DFT results

According to r2SCAN+U, the (0001) Li₂MnSn₃O₈ surface (space group R3̄m) has a surface energy of 0.84 J/m2. According to r2SCAN meta-GGA, V4O5 (space group I4/m) (element: Li) has a mean binding energy of Li in the voids of 1.43 eV, a mean voltage on filling with Li of 1.43 V, a swelling on filling with Li of 3.8 %, an energy above rivals once filled with Li of 9 meV per atom and a largest strain on filling it with Li of 1.9 %. According to r2SCAN+rVV10, LaGaTe₃ (space group P4/mmm) has a net magnetic moment of 0.00 μB/atom. At the r2SCAN meta-GGA level, germanium(IV) nitride (space group Cm) shows a density of 4.43 g/cm³, an energy above competing phases of 281 meV/atom and a cohesive energy of 4.28 eV/atom. As measured, Ge3N4 (phase not stated) has a density of 5.25 g/cm³ (300 K). According to HSE06 with spin-orbit coupling, Ra₅Pb₂Te₄ (space group R3̄m) has a theoretical band gap of 0.48 eV. At the r2SCAN, quasi-harmonic to first order level, MgAu₃Al₅ (space group Imm2) shows a mean linear thermal expansion at 300 K by r2SCAN of 11.4 10⁻⁶/K, a mean linear thermal expansion from 300 to 1000 K by r2SCAN of 12.2 10⁻⁶/K, a mean Grüneisen parameter at 300 K by r2SCAN of 1.71 and a thermal pressure coefficient at 300 K by r2SCAN of 3.52 MPa/K. According to r2SCAN+rVV10, Sn₂IrO₆ (space group Pmn2₁) has a formation energy of -1.62 eV/atom. At the r2SCAN meta-GGA level, NbO (space group P4/m) (remark: the magnetic order is undecided) shows a largest atomic moment of 0.10 μB, a magnetisation of 0.05 T and a size of the spin polarisation at Fermi level of 7 %. According to r2SCAN meta-GGA, BaLa₂Ga₂As₄ (space group P1̄) has a formation energy of -1.23 eV/atom. According to HSE06 hybrid DFT, Li₄CaTeI₄ (space group P3m1) has a theoretical least direct gap of 4.13 eV and a theoretical band gap with spin-orbit coupling of 3.42 eV. According to r2SCAN+rVV10, IrTeF₇ (space group C2) has a theoretical band gap of 1.66 eV. According to r2SCAN meta-GGA, the (010) CsK₂LiGe₃Si surface (space group Pnma) (remark: perhaps lowered by a distortion) has a surface energy of 0.33 J/m2. At the r2SCAN meta-GGA level, NbCo7P24 (space group R-3) shows a net magnetic moment of 0.00 μB/atom. At the r2SCAN+U level, LiCrB₂O₅(OH) (space group Cc) shows a net magnetic moment of 0.18 μB/atom. According to r2SCAN meta-GGA, CaCd₂Cl₆ (space group P3̄1m) has a shear modulus of 14 GPa and a Young's modulus of 39 GPa. According to vdW-DF-cx, HfPtGe (space group Pnma) has a density of 14.91 g/cm³, an energy above competing phases of 14 meV/atom and a states at Fermi level of 0.07 per eV per atom.